Calculations on an O atom (of a hydroxyl; neighbours Zn at 2.00 Å (which has 4 O), In at 2.16 Å (5 O), In at 2.60 Å (6 O); H at 0.977 Å; 0.98 Å from the defect) at interstitial H (charge +1; as a hydroxyl; nearest metals Zn at 2.3 Å, In at 2.5 Å, Zn at 2.8 Å, In at 2.9 Å and Zn at 3.1 Å) in melt-quenched amorphous InGaZnO4 (quench rate 270 K/ps) with r2SCAN (remark: such values missed their lab check; a learned potential made the glass) yield a ¹⁷O QCC (C_Q) of -5.53 MHz and an asymmetry parameter of the nuclear quadrupole interaction of 0.57.